{"compound": "Ba2Ir2SO3", "space_group": "Pm, monoclinic", "method": "r2SCAN", "average nearest-neighbor distance around O (CN = 2) [angstrom]": 2.043, "average nearest-neighbor distance around S (CN = 2) [angstrom]": 2.295}
{"compound": "BaIrPtS4O2", "space_group": "C2, monoclinic", "method": "r2SCAN", "average nearest-neighbor distance around O (CN = 2) [angstrom]": 2.017, "average nearest-neighbor distance around S (CN = 2) [angstrom]": 2.336}